SnTe2 in No. 137 was studied in r2SCAN+D3(BJ), where its elastic constant C44 equals 7.20 GPa and its VRH Poisson's ratio equals 0.327.
Hf2Co2In in No. 127 was studied in PET-OMat-S (machine-learned potential), where its elastic constant C44 equals 65.99 GPa, its VRH Poisson's ratio equals 0.316, its longitudinal wave speed cL in a polycrystal equals 4.242 km s⁻¹, its vt (polycrystal) equals 2.199 km s⁻¹ and its Debye temperature (elastic) equals 286.5 K.
Within PET-OMat-S (machine-learned potential), Fe6CoPd3Ni2 in No. 99 is found to have an elastic constant C44 of 100.2 GPa and a VRH Poisson's ratio of 0.234.
Within PBEsol, ordered In0.8Ga0.2As in No. 82 is found to have an elastic constant C44 of 37.96 GPa, a VRH Poisson's ratio of 0.287, an empirical-model Hv of 4.340 GPa, a longitudinal wave speed cL in a polycrystal of 4.162 km s⁻¹, a vt (polycrystal) of 2.274 km s⁻¹ and a Debye temperature (elastic) of 251.7 K.
Within PET-OMAD-S (machine-learned potential), Rb2KCu3P2 in No. 166 is found to have an elastic constant C44 of 10.58 GPa, a max. Γ phonon freq. (computed cell) of 366.5 cm^-1, a VRH Poisson's ratio of 0.366, a longitudinal wave speed cL in a polycrystal of 2.972 km s⁻¹, a vt (polycrystal) of 1.367 km s⁻¹ and a Debye temperature (elastic) of 158.1 K.
Within MACE-MPA-0 (machine-learned potential), SrRuIrSi2 in I-4m2 is found to have an elastic constant C44 of 65.52 GPa, a VRH Poisson's ratio of 0.195, a longitudinal wave speed cL in a polycrystal of 4.796 km s⁻¹, a vt (polycrystal) of 2.953 km s⁻¹ and a Debye temperature (elastic) of 366.9 K.
Within SevenNet-0 (machine-learned potential), Co3CuAl3 in No. 160 is found to have an elastic constant C44 of 47.00 GPa and a VRH Poisson's ratio of 0.369.
Within PET-MAD-S 1.6+D3(BJ) (machine-learned potential), Cd3HgS2Te2 in No. 156 is found to have an elastic constant C44 of 10.91 GPa, a VRH Poisson's ratio of 0.371, a longitudinal wave speed cL in a polycrystal of 3.348 km s⁻¹, a vt (polycrystal) of 1.516 km s⁻¹ and a Debye temperature (elastic) of 164.4 K.
ordered In0.8Al0.2Sb in No. 119 was studied in PET-OMat-S (machine-learned potential), where its elastic constant C44 equals 26.15 GPa, its VRH Poisson's ratio equals 0.298, its empirical-model Hv equals 2.865 GPa, its longitudinal wave speed cL in a polycrystal equals 3.572 km s⁻¹, its vt (polycrystal) equals 1.916 km s⁻¹ and its Debye temperature (elastic) equals 194.4 K.
Within PET-MAD-S 1.6 (machine-learned potential), Ti4TaRu3Al2 in P4mm (remark: doubtful: it relaxed to a cell whose proportions differ from the given one's by over 8%) is found to have an elastic constant C44 of 75.76 GPa, a VRH Poisson's ratio of 0.320, a longitudinal wave speed cL in a polycrystal of 5.501 km s⁻¹, a vt (polycrystal) of 2.828 km s⁻¹ and a Debye temperature (elastic) of 380.9 K.
Within PET-MAD-S 1.6+D3(BJ) (machine-learned potential), Li2TeI6 in No. 148 is found to have an elastic constant C44 of 6.21 GPa and a VRH Poisson's ratio of 0.230.
TaNb2Mn3 in No. 123 was studied in PET-OMat-S (machine-learned potential), where its elastic constant C44 equals 71.89 GPa, its VRH Poisson's ratio equals 0.309, its longitudinal wave speed cL in a polycrystal equals 5.786 km s⁻¹, its vt (polycrystal) equals 3.042 km s⁻¹ and its Debye temperature (elastic) equals 415.9 K.
AlB2P2Sb in No. 156 was studied in HSE06, where its elastic constant C44 equals 72.20 GPa, its VRH Poisson's ratio equals 0.203, its longitudinal wave speed cL in a polycrystal equals 7.575 km s⁻¹, its vt (polycrystal) equals 4.623 km s⁻¹ and its Debye temperature (elastic) equals 595.2 K.
IrCoCu2Al6 in No. 156 was studied in SevenNet-l3i5 (machine-learned potential), where its elastic constant C44 equals 37.47 GPa and its VRH Poisson's ratio equals 0.347.
Within PET-MAD-S 1.6 (machine-learned potential), Sc4InBiN2 in P-6m2 is found to have an elastic constant C44 of 68.73 GPa, a VRH Poisson's ratio of 0.204, a longitudinal wave speed cL in a polycrystal of 5.510 km s⁻¹, a vt (polycrystal) of 3.361 km s⁻¹ and a Debye temperature (elastic) of 427.3 K.
Within PET-MAD-S 1.6 (machine-learned potential), Zr4TaN4 in No. 87 is found to have an elastic constant C44 of 106.8 GPa, a VRH Poisson's ratio of 0.253, a longitudinal wave speed cL in a polycrystal of 6.675 km s⁻¹, a vt (polycrystal) of 3.839 km s⁻¹ and a Debye temperature (elastic) of 539.8 K.
Hf2TaIr in P4/mmm was studied in PBEsol, where its elastic constant C44 equals 104.8 GPa.
CoAuSn2 in No. 164 was studied in PET-OMat-S (machine-learned potential), where its elastic constant C44 equals 47.57 GPa and its VRH Poisson's ratio equals 0.325.
Within SevenNet-0 (machine-learned potential), BaCa2Au2 in No. 139 is found to have an elastic constant C44 of 8.49 GPa, a VRH Poisson's ratio of 0.331, a longitudinal wave speed cL in a polycrystal of 2.709 km s⁻¹, a vt (polycrystal) of 1.362 km s⁻¹ and a Debye temperature (elastic) of 142.3 K.
Within HSE06, YZn2Ga2 in I4/mmm is found to have an elastic constant C44 of 47.44 GPa and a VRH Poisson's ratio of 0.275.
CdIn2SiAs4 in No. 121 was studied in vdW-DF-cx, where its elastic constant C44 equals 35.88 GPa, its VRH Poisson's ratio equals 0.298, its longitudinal wave speed cL in a polycrystal equals 4.184 km s⁻¹, its vt (polycrystal) equals 2.245 km s⁻¹ and its Debye temperature (elastic) equals 249.7 K.
Within MACE-MPA-0 (machine-learned potential), V2WB6 in No. 191 is found to have an elastic constant C44 of 228.1 GPa, a VRH Poisson's ratio of 0.206, a longitudinal wave speed cL in a polycrystal of 8.877 km s⁻¹, a vt (polycrystal) of 5.399 km s⁻¹ and a Debye temperature (elastic) of 883.5 K.
Ga4Al3P7 in No. 119 was studied in GFN1-xTB (tight binding), where its elastic constant C44 equals 49.37 GPa, its VRH Poisson's ratio equals 0.266 and its empirical-model Hv equals 5.796 GPa.
TaCoNi in No. 107 was studied in PET-OMat-S (machine-learned potential), where its elastic constant C44 equals 71.63 GPa and its VRH Poisson's ratio equals 0.373.